Simulation summary

When the reaction P-O + H2O → P-OH + H-O of one molecule with one P-O bond in phosphosilicate glass (P/Si molar ratio 0.125, simulated as Si32P4O74) (at one 1.58 Å bond picked for a low transition state and for a low product, with the attacked P bonded to 4 O, and the leaving O to 1 P and 1 Si at an angle of 147° to the bond) is calculated with rev-vdW-DF2 on r2SCAN+rVV10 geometries (remark: not checked against measurements; the glass is a bond-switching model), the energy of the pre-reaction complex relative to the gas-phase molecule and the bare glass is -0.38 eV.

When BuOH adsorbed on Mo(110), with half a layer of O in threefold hollows (2×1) (coverage 0.89 × 10¹⁴ cm⁻², molecular state) is calculated with vdW-DF2 (remark: not checked against measurements), the adsorption energy, negative when adsorption is favourable is -0.92 eV.